DFT results

1. Bi3SbTe6 (Pm), sheet, 1 layer: rev-vdW-DF2 (remark: doubtful) direction-averaged hole mass m$_h$ (harmonic mean) 0.442 mₑ
2. ScAl2InN4 (Pmmm): r2SCAN (remark: doubtful) direction-averaged hole mass m$_h$ (harmonic mean) 0.528 mₑ